Computed values

At the revPBE+D3 level, hexagonal LiO (P63/mmc) shows a m$_{e}$* of 0.94 m_e.
At the BLYP level, MgCN2 (R-3m) (+2.4% biaxial strain in the (0001) plane) shows a m$_{e}$* of 0.92 m_e.